Computed values

- hydrolysis of the Si-H bond of Si(GeH3)(SiH3)(OH)-H (SiGe cluster model) in water, direct pathway with no adduct intermediate, in pure water, 3 extra water molecules treated explicitly: ωB97M-V/SMD//B3LYP-D4 (remark: this method missed its lab check) Gibbs energy change ΔG for forming the prereaction complex from the separated reactants at 25 °C 14.1 kJ/mol, G(TS) − ΣG(isolated reactants) at 25 °C for Si–O formation and Si–H scission with transfer of 3 H 108.3 kJ/mol, ΔGPC relative to isolated reactants (T = 25 °C) -62.8 kJ/mol
- unsupported (001) nanosheet of 5 cation layers taken from the θ polymorph of Al2O3 (C2/m), hkl relative to a 11.8 Å × 2.9 Å × 5.6 Å cell, unpassivated: r²SCAN+rVV10 (remark: not checked against measurements) mean bond length in cation plane 1 from the higher-E_vac surface 1.777 Å, mean bond length in cation plane 2 from the higher-E_vac surface 1.835 Å, mean bond length in cation plane 3 from the higher-E_vac surface 1.857 Å, mean bond length in cation plane 4 from the higher-E_vac surface 1.816 Å, mean bond length in cation plane 5 from the higher-E_vac surface 1.800 Å
- the gas-phase ligand exchange MoO2Br2 + SiH2Cl2 → MoH(O)2Br + SiHBrCl2: ωB97M-V//ωB97X-D3(BJ) (remark: not checked against measurements) heat of reaction ΔH at 298 K 37.7 kJ/mol, free enthalpy of reaction ΔrG at 100 °C and 1 bar 32.0 kJ/mol, free enthalpy of reaction ΔrG at 200 °C and 1 bar 30.2 kJ/mol, free enthalpy of reaction ΔrG at 300 °C and 1 bar 28.3 kJ/mol, free enthalpy of reaction ΔrG at 400 °C and 1 bar 26.4 kJ/mol
- adsorbed Ta(CH3)I4 + adsorbed H → adsorbed TaI4 + adsorbed CH4 on Al-terminated Al3Ta(110): harmonic transition-state theory on RPBE//rev-vdW-DF2 200 °C forward rate constant per site at unit coverages, log10(k/s⁻¹) 5.8, 300 °C forward rate constant per site at unit coverages, log10(k/s⁻¹) 7.1, 400 °C forward rate constant per site at unit coverages, log10(k/s⁻¹) 8.1, 300 °C reverse rate constant per site at unit coverages, log10(k/s⁻¹) -10.1
- cleavage of iodine from surface-bound SiH2I, with SiH2 and I both staying adsorbed, on NbSi2(10-12) terminated by silicon: harmonic transition-state theory on rev-vdW-DF2 (remark: this method missed its lab check on barriers; the saddle has no imaginary mode on a rigid slab) 300 °C reverse rate constant per site at unit coverages, log10(k/s⁻¹) 7.8
- bare Ru(0001), reaction Ru(EtCp)2 → C14H17Ru* + H* (by C-H scission; Ru(EtCp)2 = bis(ethylcyclopentadienyl)ruthenium) at a full inhibitor layer of acetylacetone (enol) (bound by Hacac → C5H7O2* + ½ H2; 2.5 per nm²), 1.57 nm² cell, gas at 10 Pa: transition-state theory on rev-vdW-DF2//r²SCAN+rVV10 (remark: not checked against measurements; assumes that the H is carried off; from a constrained structure, not a true saddle; the inhibitors move aside, over an unknown barrier; with estimated vibrations) log10 of net reaction events per site per second at 150 °C, disregarding competing reactions -1.1, log10 of net reaction events per site per second at 250 °C, disregarding competing reactions -1.2, log10 of net reaction events per site per second at 350 °C, disregarding competing reactions -1.3
- β-Si3N4(0001) with surface group densities of 6.0 nm⁻² for NH2 and 6.0 nm⁻² for NH, etch step (*N)2(*NH)SnF + H2O(g) → (*N)2SnF(OH)···*NH2 (H2O adding across the Sn-N back bond (to *NH); Sn in place of the reacting Si atom), 1.50 nm² supercell: RPBE//r²SCAN+rVV10 (remark: r2SCAN+rVV10 missed its lab check on barriers) activation energy Ea with respect to the adsorbed reactant state 0.61 eV, barrier height relative to the separated reactants 0.83 eV, reverse barrier 1.01 eV, overall activation energy (maximum energy increase from any state to any subsequent state) 0.83 eV
- fcc iridium (100) surface beneath a thin melt-quenched layer of IrO2, layer atom density 43 per nm², sample mean (N = 2), simulation cell area 118 Å²: PBEsol + SOC + Boltzmann transport (remark: the same calculation in r2SCAN missed its lab check; a learned potential made the layer) diffuse scattering fraction 1 - p (0 for specular scattering) 0.886, surface-scattering contribution to the resistivity–thickness product per surface, thick-film limit 6.81 μΩ cm nm
- ionizing collision of an electron with a free AsO(OH) molecule producing As(OH) + O⁺ + 2e: CCSD(T)//ωB97X-D3(BJ) (remark: not checked against measurements) minimum energy thermochemically required for the reaction at 0 K 19.15 eV
- a single Mo adatom on two layers of pseudomorphic Ag on Mo(110): transition-state theory on r²SCAN+rVV10 (remark: not checked against measurements; a lower route may have been missed; the added element's arrangement is assumed; the prefactor is assumed, and may be tenfold off) adatom-surface atom exchange rate per path at 25 °C 0.027 s⁻¹, adatom-surface atom exchange rate per path at 100 °C 17 s⁻¹, adatom-surface atom exchange rate per path at 250 °C 26000 s⁻¹, adatom-surface atom exchange rate per path at 400 °C 1.5e+06 s⁻¹
- clean W(100), one impact of a neutral 15 eV He atom, incident at 90° to the surface plane, undeflected path 1.81 Å from one W and 1.89 Å from a second, both in the topmost layer, target temperature 0 K, depth increasing inward from the highest host atom: r²SCAN molecular dynamics (remark: one trajectory, not a mean) ΔE_pot(t = 16.3 fs) 7.99 eV, ΔE_pot(t = 19.9 fs) 7.39 eV, ΔE_pot(t = 46.5 fs) 11.92 eV, ΔE_pot(t = 56.4 fs) 11.91 eV, ΔE_pot(t = 124.6 fs) 10.01 eV, ΔE_pot(t = 195.7 fs) 8.40 eV
- Ir(cyclo[CCH2CH2CHCHCH2CH2CH])(MeCp) adsorbed on Ir(111): rev-vdW-DF2 shortest iridium-iridium bond from adsorbate to surface 2.54 Å, smallest bond length between C of the adsorbate and Ir of the surface 2.03 Å, longest intra-adsorbate C-C bond length 1.55 Å, longest iridium-carbon bond length in the adsorbate 2.23 Å